[r2SCAN] half-Heusler MnNiAs(110) slab, 10.0-Å-thick slab (remark: doubtful: the average over energy may be far from the value at the Fermi level itself, and can even change the other way): spin polarisation near the Fermi level = 48.88 %
[HSE06@PBE] orthorhombic ZnSiN2 in Pna21: calculated lowest direct bandgap = 5.199 eV
[MS2] monoclinic MgHgI4 in P21/m, ultrathin sheet, 2-layer slab: electron affinity (EA) = 4.31 eV
[r2SCAN] monoclinic GaAl3PSb2As in Pm: electron band mass = 0.35 m0